{"formula": "gaseous ScEt2(NH2)", "case": "name: amidodiethylscandium", "xc": "B2GP-PLYP-D3(BJ)//ωB97X-D3(BJ)", "remark": "not checked against measurements", "vertical ionisation energy (VIE) [eV]": 7.88, "first adiabatic ionization energy [eV]": 7.20, "adiabatic EA with rearrangement of the anion [eV]": 0.29, "VDE (rearranged anion) [eV]": 0.63}